Simulation summary

| Formula | Space group | Case | Functional | Remark | Result |
|---|---|---|---|---|---|
| TaN | Fm-3m | free-standing 0.61 nm diameter [100] nanowire, 12 atoms per repeat, as Ta6N6, 300 K, current along the wire | PBEsol on rescaled r2SCAN geometries | not checked against measurements; partly reconstructed from the ideal cut | ballistic conductance 4.18 G₀; specific ballistic conductance G_b/A 1.13 ×10¹⁵ S/m²; ballistic conductance per area normalized to the bulk value 0.752; conductivity normalised by its bulk value at the same constant τ 0.636 |
| GaN(0001) with Cl:Ga(top) = 3:4 | - | etch step *GaCl2 + *N + HF(g) + H2O(g) → *GaCl2-F + *N-H + H2O(g), where F is shared with Ga (HF splitting its H-F bond over GaCl2 and N, with H2O as the proton's relay), 1.05 nm² cell | HSE06-D3(BJ)//r2SCAN+rVV10 | not checked against measurements; a higher saddle may lie on the way; other bonds change too; the polar slab has an unscreened field; the saddle covers only a later part of the step | barrier height measured from the adsorbed state 2.39 eV; TS energy relative to separated reactants 0.88 eV |
| gaseous CHCl=CHCl | - | name: (Z)-1,2-dichloroethylene | binary-encounter-Bethe (BEB) theory on G0W0 levels//ωB97X-D3(BJ) | this method missed its lab check | peak total electron-impact ionisation cross-section 11.4 Å² |
| Ga2O3 in the amorphous phase | - | Ga atom (bonded to 5 O; to 4 O without the defect; 3.64 Å from the defect) at an O vacancy holding one H (charge -1; as H on metal; the missing O was bonded to 3 Ga; nearest metals Ga at 1.4 Å, Ga at 1.5 Å, Ga at 2.6 Å, Ga at 2.8 Å and Ga at 3.4 Å) | DFT (r2SCAN) | such values missed their lab check; a learned potential made the glass; the structure isn't a minimum in HSE06; metals trap two of the electrons | ⁷¹Ga C_Q 16.3 MHz; electric field gradient asymmetry parameter 0.32 |
| α-quartz SiO2(0001) at a coverage of 9.7 F nm⁻² | - | etch step (*O)SiF3 + *Si-F → *O-*Si + SiF4(g) (SiF4 leaving, with a neighbour's F; once the site has reacted with 1 HF), 1.44 nm² cell | r2SCAN+rVV10 | one edge is a state of the slab's back | position of the slab's lowest empty electronic level after the step and loss of any gaseous product (vacuum level set to zero) -2.57 eV |
| CH3CH2OH* → CH2CH2OH* + H* on Ru(0001) with 1.9 nm⁻² of preadsorbed 1,3-cyclohexadiene | - | 1.59 nm² cell, chd: 1,3-cyclohexadiene | harmonic transition-state theory on RPBE//rev-vdW-DF2 | - | log10 of the reverse rate coefficient in s⁻¹ per surface site at 300 °C, for unit coverages of the reacting species 5.5 |
| initially clean monoclinic WO3(001) with 2.8 O atoms per nm² replaced by S | - | reaction O(surface) + H2S(g) → S(surface) + H2O(g), 1.08 nm² cell | rev-vdW-DF2//r2SCAN+rVV10 | not checked against measurements | coverage-averaged reaction energy, 0 → this coverage 0.09 eV; average ΔE of reaction over the coverage range from 1.8 per nm² to the present coverage 0.09 eV |
| the gas-phase dissociative ionization e⁻ + PtMe2(PMe3) → PtMe(PMe3) + CH3⁺ + 2 e⁻ | - | - | PBE0-D3(BJ)//ωB97X-D3(BJ) | not checked against measurements | thermochemical threshold at 0 K 12.41 eV |